Measurements on MgTiO3 (R-3) find a band gap of 3.7 eV (298 K). We ran DFT-HSE06 on MgTiO3 [P4mm] and found that its computed lowest direct bandgap is 4.970 eV.
When K2Hg3Ge2S8 [C2] (+3% uniaxial strain along [100]) is calculated with HSE06@PBE, the computed lowest direct bandgap is 3.048 eV.
In the lab, Ga0.5In0.5P (alloy, F-43m) at ambient pressure shows a band gap of 1.98 eV. When CuAu-ordered GaInP2 [P-4m2] (at 1.5 GPa) is calculated with PBE0@PBE, the computed lowest direct bandgap is 2.401 eV.
When BaSrSb4O12 [P2/m] (+0.75% uniaxial strain along [100]) is calculated with DFT-PBEsol, the computed lowest direct bandgap is 2.942 eV.
When Au2BiAsO8 [C2] is calculated with DFT-PBE, the computed lowest direct bandgap is 1.157 eV.
When TiSiC2 [R3m] (+1.6% uniaxial strain along [0001]) is calculated with HSE06+D3(BJ), the computed lowest direct bandgap is 2.153 eV.
When BaPbTi2O6 [Pmm2] (+1.6% biaxial strain in the (010) plane) is calculated with DFT-HSE06, the computed lowest direct bandgap is 3.478 eV.
When Hf3Si3N8 [Pm] is calculated with HSE06@PBE, the computed lowest direct bandgap is 3.517 eV.